DFT results

According to r2SCAN, Ta substituting for Zr in Zr2PdAl (space group P4/mmm) (1 in 16) has an energy of substitution of 0.68 eV.
According to r2SCAN, the Ni_{Fe} defect in iron(III) titanate (space group No. 15) (1 out of 8) has an energy of substitution of 2.03 eV.
According to HSE06, the Zn_{In} defect (next to 4 In, 4 Mg and 4 Y) in In₃YMg₂ (space group No. 12) (1 out of 18) has an energy of substitution of 0.44 eV.
According to PBEsol, Si substituting for Al in Al6Ge5 (space group R-3c) (1 in 24) (remark: doubtful) has an energy of substitution of 0.86 eV.